Calculated properties

## an O vacancy in amorphous In-Ga-Zn oxide (In:Ga:Zn = 1:1:2)
HISS results
remark: a learned potential made the glass; not checked against measurements
σ of the lowest one-hop vacancy barrier over sites, charge +2: 0.35 eV

## F interstitial in amorphous In-Ga-O (In:Ga = 1:5)
DD-PBE0 results
remark: a learned potential made the glass; not checked against measurements; a lower hop is often missed; one hop doesn't show how mobile it is
standard deviation across sites of the lowest single-hop activation energy of F, charge -1: 0.46 eV

## fluorine interstitial (F_i) in low-density amorphous InGaZnO4, density 4.75 g/cc
r²SCAN results
remark: a learned potential made the glass; not checked against measurements; a lower hop is often missed; one hop doesn't show how mobile it is
standard deviation across sites of the lowest single-hop activation energy of F, charge -1: 0.41 eV

## interstitial H in amorphous In2O3 (in cells of 150 atoms)
HSE results
remark: a learned potential made the glass; not checked against measurements; in r2SCAN it would probably ionise first at most sites; a larger cell would probably lower r2SCAN's barrier at most sites
standard deviation of the easiest single hop's barrier height over sites, for H hopping from metal to metal in charge state -1: 0.33 eV

## interstitial H in amorphous SnO2
HISS results
remark: a learned potential made the glass; not checked against measurements
standard deviation across sites of the minimum activation energy for a single proton jump to another O, in the +1 charge state: 0.35 eV

## interstitial F in a non-crystalline In-Ga-Zn mixed oxide (In:Ga:Zn = 4:1:1 by moles of metal)
HISS results
remark: a learned potential made the glass; not checked against measurements; a lower hop is often missed; one hop doesn't show how mobile it is
standard deviation across sites of the lowest single-hop activation energy of F, charge -1: 0.47 eV

## oxygen vacancy in amorphous In–Y–O (In:Y = 5:1)
HISS results
remark: a learned potential made the glass; not checked against measurements
σ of the lowest one-hop vacancy barrier over sites, charge +2: 0.41 eV

## one H sitting in an O vacancy of amorphous In-W oxide having In:W = 14:1
HSE results
remark: a learned potential made the glass; not checked against measurements; only 4 of 12 sites gave a value; in r2SCAN it would probably ionise first at some sites
standard deviation over sites of the lowest single-hop barrier (charge +1, the O about the H rearrange): 0.17 eV